Q: What does r²SCAN+rVV10 give for a surface Ru atom (bonded to 9 Ru, and to C and Al of the adsorbate; 0.1 Å above the adsorbate-free surface's top heavy atom; one of 2 alike) beside intact adsorbed AlEt3 on pristine Ru(0001) (coverage 0.99 × 10¹⁴ cm⁻²) (remark: partly dissociated, with a bond stretched by over 18%)?
A: The shortest Ru–Ru bond length is 2.63 Å, the maximum bond distance r_max(Ru–Ru) is 2.85 Å, the Ru(surface)-C(adsorbate) bond distance is 2.25 Å and the Ru(surface)-Al(adsorbate) bond distance is 2.52 Å.